Calculated properties

Within harmonic transition-state theory on RPBE//rev-vdW-DF2, SiH$_{3}$Cl(ads) → SiH$_{2}$Cl(ads) + H(ads) on iPr-dad-precovered (0.6 nm⁻²) Co/Si-terminated CoSi(100) (1.56 nm² cell, iPr-dad: 1,4-diisopropyl-1,4-diazabutadiene) is found to have a log10 of the reverse rate constant in s⁻¹ at 300 °C, per site at unit coverages of 9.6 and a common logarithm of the reaction probability per surface collision from the gas phase at 300 °C, layer blocking not included of -0.1.
Within harmonic transition-state theory on RPBE//rev-vdW-DF2, Ta(CH$_{3}$)$_{3}$(NH$_{2}$)Cl$_{2}$* → Ta(CH$_{3}$)$_{3}$(NH)Cl$_{2}$* + H* on the N-terminated ε-TaN(10$\bar{1}$1) surface is found to have a log10 of the reverse rate constant in s⁻¹ at 300 °C, per site at unit coverages of -13.3.